DFT results

Within r2SCAN meta-GGA, Th2C2As [C2/c] is found to have an enthalpy of formation of -0.92 eV atom⁻¹.
Within r²SCAN+rVV10, BaCdF4 [I41/amd] is found to have an enthalpy of formation of -3.31 eV atom⁻¹.
NaBa2ReO6 [Fm-3m] was studied in r2SCAN meta-GGA, where its enthalpy of formation equals -2.55 eV atom⁻¹.
Within r²SCAN+rVV10, cesium trivanadate (CsV3O8) [P2_1/m] is found to have an enthalpy of formation of -2.58 eV atom⁻¹.